Calculated properties

| formula | case | method | remark | result |
|---|---|---|---|---|
| clean (110) facet of W | reaction C4H10N* → C4H9* + HN* at a full inhibitor layer of butylamine (bound by BuNH2 → C4H10N* + ½ H2; 6.1 per nm²), in-plane cell area 1.48 nm² | r2SCAN+rVV10 | - | partial charge of the reacting W atom at the transition state from Bader analysis 0.30 e; partial charge of the reacting C atom at the transition state from Bader analysis -0.06 e; partial charge of the reacting N atom at the transition state from Bader analysis -1.28 e |
| amorphous WO3, OH coverage 4.1 nm⁻² (native WOx model) | reaction [C2H3O2]* + MoO2Cl2 → Cl* + [C2H3O2]MoO2Cl at a full inhibitor layer of acetic acid (bound by AcOH + OH* → C2H3O2* + H2O; 3.4 per nm²), in-plane cell area 1.46 nm² | r2SCAN+rVV10 | one patch of a glass that a learned potential made | partial charge of the reacting W atom at the transition state from Bader analysis 3.03 e; partial charge of the reacting O atom at the transition state from Bader analysis -1.25 e; partial charge of the reacting Mo atom at the transition state from Bader analysis 2.53 e; partial charge of the reacting Cl atom at the transition state from Bader analysis -0.56 e |